Calculated properties

rock-salt PbSe by r2SCAN (remark: doubtful: it includes the strain energy of another functional's geometry) -> formation energy -0.70 eV/atom [measured: formation enthalpy -102.9 kJ/mol (298 K)]
thortveitite-type Mg2As2O7 by MACE-MPA-0+D3(BJ) (machine-learned potential) -> formation energy -2.06 eV/atom